Calculated properties

At the PBE level, Pb4SeS3 (Pm-3m) (remark: doubtful: it includes the strain energy of another functional's geometry) shows an enthalpy of mixing ΔH_mix from the Fm-3m end members PbSe and PbS of 9.310 meV atom⁻¹.